- ZnTlAlSe2STe (P1): PET-OMat-S (machine-learned potential) E_f -0.53 eV/atom
- TaTi2C3 (P4/nmm): PET-OMat-S (machine-learned potential) E_f -0.83 eV/atom